## NdBiI6 (space group C2)
HSE06 results
remark: 4f levels left out
theoretical Eg^SOC: 2.50 eV
theoretical direct gap Eg,dir with spin-orbit coupling included: 2.64 eV

## Na4Ho3BiO8 (space group R-3m)
r2SCAN results
remark: 4f levels left out
theoretical Eg^SOC: 3.17 eV